[r2SCAN + T-matrix and Boltzmann transport] 4H-SiC (space group P63mc, no. 186), Li_Si defect, 4H structure, k site of the Si sublattice, charge state 0, 2S = 3, n_def = 1e20 cm⁻³, T = 300 K, BTE-RTA (remark: this method missed its lab check; leaves out scattering by the defect's spin or reorientation; the change in the bonds probably reaches beyond the atoms calculated): cut-off frequency below which phonon modes account for 50% of the lattice heat conduction = 2.6 THz, Λph at 50% cumulative κph = 1400 nm
[HSE06 (partly with r2SCAN force constants) + T-matrix and Boltzmann transport] zinc-blende InP (space group F-43m), As on In's site, neutral, 1e20 defects/cm³, 300 K, relaxation-time approximation (remark: the same calculation in r2SCAN missed its lab check; from a small supercell, whose images affect the defect strongly): cut-off frequency below which phonon modes account for 50% of the lattice heat conduction = 1.3 THz, Λph at 50% cumulative κph = 140 nm